According to PBEsol+DMFT, VWCd2N4 [P-6m2] (lattice parameters set to Cd2WMoN4 values) has a maximum PM-phase persistent d-shell moment of 0.565 μ_B, a highest instantaneous on-site magnetic moment of the d electrons of 1.697 μ_B and a m*/m_band of 1.762. According to PBEsol, LuLi2NaP2 [P-3m1] has an enthalpy of formation of -0.9 eV/atom.